DFT results

Crystal, System, Functional, Remark, Result
additional Cl atom in a-Ti42Si8N50, "in one cell, at the highest saddle of the easiest endless path, with nearby atoms Si 2.16, Ti 2.23, Si 2.37, Ti 2.43, Ti 2.54 Å away", DFT-r2SCAN, a learned potential made the glass, Bader charge of Cl -1.04 e; rough partial volume of Cl 22.0 Å³; largest displacement of a host atom (one of Si) 1.15 Å
clean (0001) surface of ruthenium, "Cl atom (in Cl2Mo; bonded to Mo, and to Ru of the surface; one of 2 alike) of the adsorbed product of the step MoCl3* → MoCl2* + Cl* (earlier: MoCl5 dissociates at its bond to Cl, then the fragment gives Cl to the face), adsorbate coverage of 0.99 per nm²", r2SCAN on r2SCAN+rVV10 geometries, the product may have lower forms, "Bader charge of Cl (ground state) -0.55 e; Bader charge of Cl (with the core hole, counting its charge) -0.03 e; adsorbate's gain of Bader electrons with the core hole (which overstates the charge transfer) 0.76; range of the initial-state Cl 2p3/2 shifts over the like atoms (highest less lowest) 0.11 eV"
clean (10-10) surface of AlN, "Cl atom (bonded to Mo) of intact adsorbed MoO2Cl2, adsorbate coverage of 1.08 per nm²", r2SCAN on r2SCAN+rVV10 geometries, "partly dissociated, with a bond stretched by over 18%; at best metastable, as a reacted form is lower; less sure, as electrons probably drifted into a level that the hole pulls down", "Bader charge of Cl (with the core hole, counting its charge) 0.12 e; adsorbate's gain of Bader electrons with the core hole (which overstates the charge transfer) 0.35"
clean (0001) surface of β-Si3N4, "Cl atom (bonded to Si, and to Si of the surface; Cl-Si 2.28 Å, Cl-surface Si 2.28 Å) of intact adsorbed SiCl4, adsorbate coverage of 0.67 per nm²", r2SCAN on r2SCAN+rVV10 geometries, "the surface is metastable, as it has a lower form; at best metastable, as a reacted form is lower", "Bader charge of Cl (ground state) -0.72 e; Bader charge of Cl (with the core hole, counting its charge) -0.05 e; adsorbate's gain of Bader electrons with the core hole (which overstates the charge transfer) 0.27"
amorphous Al2O3 with a surface OH density of 7.2 nm⁻², "Cl atom (bonded to In, and to Al of the surface) of intact adsorbed InCl3, adsorbate coverage of 0.90 per nm²", r2SCAN on r2SCAN+rVV10 geometries, "one small patch, and a learned potential made the glass; the surface is metastable, as it has a lower form; a bond of the surface opens", "Bader charge of Cl (ground state) -0.74 e; Bader charge of Cl (with the core hole, counting its charge) 0.01 e; adsorbate's gain of Bader electrons with the core hole (which overstates the charge transfer) 0.17"
clean (111) surface of rhodium, "Cl atom (in Cl4Mo; bonded to Mo, and to 2 Rh of the surface; one of 2 alike) of the adsorbed product of the step MoCl5 → MoCl4* + Cl*, adsorbate coverage of 1.01 per nm²", r2SCAN on r2SCAN+rVV10 geometries, the product may have lower forms, "Bader charge of Cl (ground state) -0.51 e; Bader charge of Cl (with the core hole, counting its charge) -0.04 e; adsorbate's gain of Bader electrons with the core hole (which overstates the charge transfer) 0.69"
clean (110) surface of NiAl, "Cl atom (bonded to Si; one of 2 alike) of intact adsorbed SiCl2, adsorbate coverage of 1.08 per nm²", r2SCAN on r2SCAN+rVV10 geometries, -, "Bader charge of Cl (ground state) -0.75 e; Bader charge of Cl (with the core hole, counting its charge) -0.09 e; adsorbate's gain of Bader electrons with the core hole (which overstates the charge transfer) 0.77"
"fluorinated monoclinic HfO2(001), with 7.6 bridging F per nm²", "Cl atom (bonded to Mo) of intact adsorbed MoO2Cl2, coverage 0.95 per nm²", r2SCAN on r2SCAN+rVV10 geometries, "one of several forms of this termination; the surface is metastable, as it has a lower form; partly dissociated, with a bond stretched by over 18%", "Bader charge of Cl (ground state) -0.43 e; Bader charge of Cl (with the core hole, counting its charge) 0.15 e; adsorbate's gain of Bader electrons with the core hole (which overstates the charge transfer) 0.24"